First-principles data

According to r2SCAN+rVV10, a surface O atom (bonded to Si, and to Mg of the adsorbate; 0.4 Å below the adsorbate-free surface's top heavy atom) beside the adsorbed product of the step Mg-O-H* + HfCl4 → Mg-O-HfCl3* + HCl (earlier: MgCp2 binds at O-H and loses Cp as CpH, then H2O replaces the grafted group's Cp with OH, releasing CpH) on α-cristobalite SiO2(101) with 4.9 single silanols per nm² (coverage 0.61 per nm²) (remark: the product may have lower forms) has a bond length O-Si of 1.57 Å and a bond length O-Mg (to the adsorbate) of 1.87 Å.